DFT results

ferroelectric lithium niobate, Fe in an interstitial position (Fe_{i}), optimal growth conditions for doping, Fe at 0 eV on a chemical-potential scale where the pure element is 0
functional: r2SCAN with HSE06 band edges
remark: a lower state may be missing; not checked against measurements
formation energy E_f of the defect with charge +4 for a Fermi level at the top of the valence band: -10.73 eV
formation energy E_f of the defect with charge 0 for a Fermi level at the top of the valence band: 2.93 eV
formation energy E_f of the defect with charge -2 for a Fermi level at the top of the valence band: 12.38 eV